DFT results

| Formula | System | Method | Remark | Result |
|---|---|---|---|---|
| an interstitial N2 molecule in amorphous In-Ga-Zn oxide (In:Ga:Zn = 2:3:1) | mean over sites beside voids, Fermi level at the conduction band minimum, against N2 gas | HSE06 (relaxed in HSE06) | a learned potential made the glass; not checked against measurements; without dispersion | formation energy at charge 0 1.31 eV |
| amorphous InGaZnO4 of low density (5.24 g/cm³) | O atom (neighbours In at 2.07 Å (which has 5 O), In at 2.11 Å (5 O), In at 2.12 Å (6 O)), defect-free, quenched sample 1, 1 eV broadening, energy scale calibrated to ZnO's measured peak | LAK with a full core hole on r2SCAN geometries | not checked against measurements; a learned potential made the glass | peak absorption cross section at the oxygen K edge (1st peak out of 4) 0.89 Mb; σ_peak (O K-edge, 2nd of 4 peaks) 0.65 Mb; photoabsorption cross-section σ at the 3rd of 4 O K-edge peaks 0.76 Mb; σ_abs at the 4th of 4 O K-edge maxima 0.47 Mb |